formula	space group	method	remark	total magnetic moment per atom [μB per atom]
SiB$_{4}$	Cmc2$_{1}$	r2SCAN+rVV10	-	0.00
Sc2O2Se	P-3m1	r2SCAN+rVV10	-	0.00
FeMnZr	P3m1	DFT (r2SCAN)	-	0.00
Cu$_{3}$Ge$_{2}$Sb$_{5}$	P1	r2SCAN+rVV10	-	0.00
La$_{2}$Sr$_{3}$Sb$_{4}$	P4$_{1}$	DFT (r2SCAN)	-	0.00
CaMg8Tc(CN2)10	P-3m1	DFT (r2SCAN)	the magnetic order is undecided	0.03
GeMo$_{2}$N$_{4}$	R3m	DFT (r2SCAN)	-	0.00
RuTeS	Pca2$_{1}$	r2SCAN+rVV10	-	0.00